Computed values

1. amorphous indium-gallium oxide (1:2 In:Ga), O atom (neighbours Ga at 1.82 Å (which has 4 O), Ga at 1.94 Å (5 O), Ga at 1.96 Å (5 O); 2.17 Å from the defect) at an O vacancy (charge +2; the missing O was bonded to 2 In and 1 Ga; nearest metals Ga at 2.1 Å, In at 2.2 Å, In at 2.4 Å, Ga at 2.9 Å and Ga at 3.4 Å), broadening width 1 eV, energies corrected to reproduce the experimental peak in ZnO: r2SCAN with a full core hole (remark: such values missed their lab check; a learned potential made the glass) O K-edge absorption onset at a cross section of 0.25 Mb 532.73 eV, E<sub>centroid</sub> (O K-edge XAS, 528–548 eV) 538.84 eV, O K-edge XANES peak energy (peak 1 of 3) 535.0 eV, photon energy of O K-edge absorption peak 2 of 3 537.3 eV, energy of the 3rd of 3 peaks in the O K-edge XAS spectrum 546.2 eV
2. scission of surface-bound CH<sub>2</sub>NH<sub>2</sub> into surface-bound CH<sub>2</sub> and NH<sub>2</sub> on the Al/Ru termination of RuAl(110): RPBE//rev-vdW-DF2 (remark: further bonds break past the saddle) E<sub>TS</sub> − E<sub>IS</sub>, with the adsorbed reactant as initial state 1.04 eV
3. manganese substituting for silicon at the Σ5 (310)[001] symmetric tilt grain boundary in fluorite CoSi<sub>2</sub>, one segregated atom for every 0.89 nm² of boundary: r2SCAN (remark: not checked against measurements; the fracture surfaces are metastable; the host has moments that may be an artifact) Rice-Wang embrittlement energy per solute atom, signed negative for embrittlers and positive for cohesion enhancers, solute not redistributed after cleavage -0.13 eV, Δ(2γ_int), solute left at its as-cleaved site -0.02 J/m², ΔE<sub>seg</sub>,surf vs substitutional site in bulk CoSi<sub>2</sub>, as-cleaved solute position, negative if bound -1.11 eV
4. (01-12) face of α-AlF<sub>3</sub> after addition of one AlF<sub>3</sub> formula unit, reaction Al(acnac)* + F* + Hacnac(g) → Al(acnac)2* + HF(g) (acnac = 4-iminopent-2-en-2-olate) at the added Al atom (originally bonded to 5 F), 1.92 nm^2 surface supercell: HSE06-D3(BJ)//r2SCAN+rVV10 (remark: not checked against measurements; a state may be metastable) reaction energy of ligand uptake -0.61 eV
5. cleavage of the Si-C bond of SiF<sub>3</sub>-C<sub>2</sub>H<sub>5</sub> by water in aqueous solution, with SiF<sub>3</sub>-C<sub>2</sub>H<sub>5</sub> as a cluster model of a low-k film as made or after a plasma, in neat water with 3 additional explicit waters, associative route: LC-ωPBE-D3(BJ)/SMD//B3LYP-D4 (remark: this method missed its lab check; the change with temperature is unreliable) base-10 logarithm of the per-bond Eyring rate (s⁻¹) in neat water at 80 °C -10.0, base-10 logarithm of the per-bond Eyring rate (s⁻¹) in neat water at 160 °C -7.3
6. one Ir atom filling a single Zr vacancy 4.6 Å beneath the Si-terminated (021) facet of ZrSi<sub>2</sub>, c shortest, b longest axis (c < a < b): r2SCAN+rVV10 on rescaled rev-vdW-DF2 geometries (remark: the same calculation in rev-vdW-DF2 missed its lab check on pure metals) energy to replace one zirconium atom with iridium using the elemental solids as reservoirs 2.99 eV
7. an As vacancy near the interface of HfO2 on GaAs(110), 0.9 Å into the GaAs from interface 1, the upper (110) face of GaAs against HfO2, at a site bonded to 3 Ga + 1 Hf: HSE06 (remark: one site in one model; a metastable level; includes a wider rearrangement of the stack; the defect moves or rebonds away from this site; not converged with the cell's size; this method missed its lab check) E<sub>t</sub> − E<sub>v</sub> (-1/-2), GaAs 1.13 eV, thermodynamic transition level (-1/-2), energy below the conduction band edge of GaAs 0.12 eV, thermodynamic transition level ε(-1/-2) relative to the valence band maximum of amorphous HfO<sub>2</sub> 4.61 eV, (-1/-2) charge transition level below the CBM of amorphous HfO<sub>2</sub> 0.94 eV
8. SiClOC(CH<sub>3</sub>)(CHC(CH<sub>3</sub>)(O))(a) → SiOC(CH<sub>3</sub>)(CHC(CH<sub>3</sub>)(O))(a) + Cl(a) over ScSi(010) (Sc/Si-terminated, axes c < a < b): optB88-vdW//rev-vdW-DF2 (remark: not checked against measurements) energy change of the surface reaction, each species adsorbed on its own -0.86 eV